Computed values

According to PBE0-D3(BJ), the gas-phase reaction Al(dmap)I2 → Al(CH3NCH2CH(CH3)O)I2 + CH3 (dmap: 1-dimethylamino-2-propoxide) (remark: not checked against measurements) has a reaction enthalpy at 298 K of 310.8 kJ/mol and a reaction entropy at 298 K and 1 bar of 192 J/(mol K). According to HSE06-D3(BJ) on r²SCAN+rVV10 geometries, single-layer GaSe covered by an antiparallel HfSe2 monolayer in the AbbA AcB arrangement (anion positions in capital letters, lowest plane first, strained to remove the lattice mismatch) (remark: not checked against measurements) has an electrostatic potential step (vacuum above minus below) of -70.2 mV. At the HSE06 on r²SCAN geometries level, a Zn atom (bonded to 4 O at 1.95 to 1.99 Å) in amorphous mixed oxide of indium, gallium and zinc in the atomic proportions 2:1:2 (defect-free, melt-quenched sample 2) (remark: such values missed their lab check; a learned potential made the glass) shows a quadrupole coupling C_Q of ⁶⁷Zn of 14.8 MHz. According to harmonic transition-state theory on RPBE//rev-vdW-DF2, the RuO(OH)* + H* → RuO* + H2O* step on the (10-11) surface of Ru (remark: the saddle is only one stage's, and another may be higher; DFT didn't follow the whole path) has a log10 of the forward rate constant in s⁻¹ (200 °C, per site at unit coverages) of 2.8, a log10 of the forward rate constant in s⁻¹ (300 °C, per site at unit coverages) of 4.7, a log10 of the forward rate constant in s⁻¹ (400 °C, per site at unit coverages) of 6.1 and a log10 of the backward rate constant in s⁻¹ (300 °C, per site at unit coverages) of 10.6. According to r²SCAN+rVV10, a C atom (bonded to 3 H and Al) of intact adsorbed AlMeCl2 on bare (110) face of NiAl (adsorption density 1.08 nm⁻²) has a bond length C-H of 1.09 Å, a bond length C-Al of 1.94 Å and a height above the adsorbate-free surface's top heavy atom of 3.5 Å. At the B2GP-PLYP-D3(BJ)//ωB97X-D3(BJ) level, H⁻ formation from gaseous SeH(CF3) by electron-induced ion-pair dissociation, leaving Se(CF3)⁺ (remark: not checked against measurements) shows a thermochemical threshold energy at 0 K of 12.62 eV. According to HSE06 (relaxed in HSE06) + transition-state theory with r²SCAN prefactors, V_O in a-In-Ga-O (In:Ga = 3:1) (sample mean) (remark: a learned potential made the glass; not checked against measurements) has a log10 of the defect's diffusivity in cm²/s (at 100 °C, Fermi level at the conduction band minimum, with trapping at charge 0) of -20.6, a log10 of the defect's diffusivity in cm²/s (at 200 °C, Fermi level at the conduction band minimum, with trapping at charge 0) of -16.5, a log10 of the defect's diffusivity in cm²/s (at 300 °C, Fermi level at the conduction band minimum, with trapping at charge 0) of -13.8 and a log10 of the defect's diffusivity in cm²/s (at 400 °C, Fermi level at the conduction band minimum, with trapping at charge 0) of -12.0. At the ωB97M-V//ωB97X-D3(BJ) level, the electron-attachment-induced cleavage of vapor-phase IrF2(NH2) into neutral IrF(NH2) and the atomic fluorine anion (remark: not checked against measurements; a ground state's spin is unsure) shows a thermochemical threshold energy at 0 K of 0.42 eV. At the DFT (LDA) level, Ce-substituted HfO2 with the tetragonal P42/nmc structure and an Ce cation fraction of 6.25% (lattice-matched to the polar phase's (111) plane under +1% biaxial strain, own minimum-energy orientation, cation disorder from a single Hf30Ce2O64 SQS) (remark: not checked against measurements; the tetragonal cell is distorted, and is tetragonal only on average) shows a shortest edge of the pseudocubic cell of 5.039 Å, a middle edge of the pseudocubic cell of 5.052 Å and a longest edge of the pseudocubic cell of 5.156 Å. At the LDA on rescaled PBEsol geometries level, the ledge along [010] on the (100)-oriented surface of cubic Ir (space group No. 225) (unreconstructed, monatomic height) (remark: the same calculation in r2SCAN+rVV10 missed its lab check; not converged with the slab's thickness or the k-mesh) shows a ratio of step energies (this one's per length to that of the step along [011]) of 1.79. According to PBE0-D3(BJ)//ωB97X-D3(BJ), gaseous W(CO)2⁻ (doublet, anion of: dicarbonyltungsten) has an electronic energy of the quartet relative to the doublet of 0.22 eV. At the PBE0-D3(BJ)//ωB97X-D3(BJ) level, the SiClBr⁻ + Cl dissociation channel of electron attachment to an isolated SiCl2Br molecule (remark: not checked against measurements) shows a thermochemical threshold energy at 0 K of 1.57 eV. At the B3LYP-D4/C-PCM level, the second transition state in the aqueous cleavage of the Si-C bond of Si(OH)2F-CH2SiH3 (a cluster model of SiC or SiCO) by OH⁻ (3 further explicit waters, etchant at 1 mol/L, associative path; at this point: Si-C breaks and H transfer) shows a Si-C distance (bond to the leaving group) of 2.734 Å and a magnitude of the imaginary frequency of 245 cm-1. According to ωB97M-V/SMD//B3LYP-D4 with 12 explicit outer waters, the aqueous equilibrium [Ga(C5H7O2)(H2O)4]²⁺ ⇌ [Ga(C5H7O2)(OH)(H2O)3]⁺ + H⁺ (ligand, in any protonation state: acetylacetonate) (remark: this method missed its lab check; the method's mean absolute error on like measurements is 1.6 log units) has a pKa at 25 °C of 5.0 and a standard Gibbs energy of reaction at 25 °C of 28.5 kJ/mol. At the PBEsol ΔSCF on r²SCAN+rVV10 geometries level, a Cl atom (in Cl4W; bonded to W; one of 2 alike) of reacted WCl6 (split into Cl4W (on Ni and Si) and 2 × Cl (on Si)) on clean NiSi(010) (Pnma setting, b the shortest axis) (adsorption density 0.89 nm⁻²) (remark: not checked against measurements; the thin slab distorts; the surface is metastable, as it has a lower form; other products may be lower) shows a core-level Cl 2p3/2 binding-energy shift (relative to Cl bonded to W in gaseous WCl6, after adding the adsorbate-free surface's work function) of -2.84 eV. According to RPBE at r²SCAN's lattice, Mg_Sc–N_O in bixbyite Sc2O3 (C1-symmetric defect with net charge +2) has a bond length N-O (at the defect) of 1.277 Å and a mean distance from Mg to 4 O neighbours (for the defect's Mg) of 2.015 Å. According to r²SCAN-D4/SMD//B3LYP-D4, the aqueous cleavage of the Si-H bond of Si(OSiH3)3-H (a cluster model of silicon's native oxide) by HF with acetic acid (3 extra explicit H2O, [preassociated etchant] = 1 M, associative mechanism) (remark: this method missed its lab check) has a Gibbs energy barrier at 25 °C (largest rise from the reactants or any minimum reached first) of 63.7 kJ/mol and a log10 of the Eyring rate per bond in s⁻¹ (25 °C, 1 mol/L of preassociated etchant) of 1.6. At the ωB97X-D3(BJ) level, gaseous NbMe3⁺ (doublet, cation of: trimethylniobium) shows a Nb-C distance (center to ligand) of 2.058 Å and a C-Nb-C angle of 112 degrees. According to scalar-relativistic r²SCAN, an isolated pair of neutral Cu and Sr atoms (lowest electronic state found, spin-unrestricted) has an expectation value of S² (1.2 Å apart) of 0.77, an expectation value of S² (1.3 Å apart) of 0.78, an expectation value of S² (1.4 Å apart) of 0.78, an expectation value of S² (1.5 Å apart) of 0.78, an expectation value of S² (1.6 Å apart) of 0.78 and an expectation value of S² (1.8 Å apart) of 0.76. According to r²SCAN+rVV10, Ga-doped monoclinic Hf0.5Zr0.5O2 (P21/c) with Ga on 12.5% of cation sites and charge-compensating vacancies on 3.12% of O sites (lattice-matched to the polar phase's (001) plane under -2% biaxial strain, own minimum-energy orientation, cation disorder from a single Hf14Zr14Ga4O62 SQS) (remark: not checked against measurements) has a shortest edge of the pseudocubic cell of 4.915 Å, a middle edge of the pseudocubic cell of 5.146 Å and a longest edge of the pseudocubic cell of 5.343 Å. According to RPBE//rev-vdW-DF2, the reaction Rh(hfac)* → Rh(CF3C(O)CC(CF3)O)* + H* on Rh(111) (hfac: hexafluoroacetylacetonate) has an activation barrier from the adsorbed reactant of 1.04 eV. At the DFT (r2SCAN) level, an O atom (bonded to 2 In, 1 Ga and 1 Zn at 1.84 to 2.35 Å) in amorphous InGaZnO4 quenched at 270 K/ps (defect-free, melt-quenched sample 4) (remark: such values missed their lab check; a learned potential made the glass) shows a quadrupole coupling C_Q of ¹⁷O of -1.79 MHz and a field-gradient asymmetry η of 0.17. At the r²SCAN with HSE06 band edges level, the Pd_Si defect in diamond cubic Si (space group No. 227) (under the most favourable growth conditions for the dopant, Δμ_Pd = -1.02 eV and Δμ_Si = 0 eV relative to the elemental phases) (remark: not checked against measurements) shows a formation energy with Fermi level at valence band top (charge 0) of 2.24 eV, a formation energy with Fermi level at valence band top (charge -1) of 3.19 eV, a formation energy with Fermi level at valence band top (charge -2) of 4.58 eV and a formation energy with Fermi level in mid gap of 2.24 eV. According to rev-vdW-DF2, an ordered monolayer of the thiol C8H18S (R-SH → RS* + H*, R = octyl, H* on a surface anion) on bare rutile TiO2(110) (Γ = 5.23 molecules nm⁻², 2/cell) (remark: not checked against measurements; sensitive to the slab's thickness; not every molecule is bonded to the surface; protons moved, so the layer isn't quite the equation's product) has a reaction energy per molecule (from the uncoated surface and the gas, negative if favourable) of -1.21 eV and a reaction energy per area (from the uncoated surface and the gas, negative if favourable) of -6.3 eV/nm².